With r2SCAN meta-GGA, we obtain for Al3CoLa3Ge2 (P-62m, no. 189) a ΔHf of -0.66 eV atom⁻¹. Calculations on Zn8AuPd3 (C2/m, no. 12) with r2SCAN meta-GGA yield a Bader partial charge averaged over Pd sites of -0.54 e, a Bader partial charge averaged over Au sites of -0.74 e and a Bader partial charge averaged over Zn sites of 0.29 e.